YGdO3 in P3m1, -1% uniaxial strain along [1-100] by PBEsol -> volume 13.5 Å³ per atom